Calculated properties

formula; symmetry; case; method; result
monoclinic niobium germanide (Nb₄₉Ge₂₃); Pm, no. 6; Vac(Nb)× center; r2SCAN meta-GGA; change in total supercell magnetisation on introducing a vacancy 0.00 Bohr magnetons
monoclinic metaarsenic acid (HAsO₃); C2/c, no. 15; -; r2SCAN+D4; enthalpy of formation -1.19 eV atom⁻¹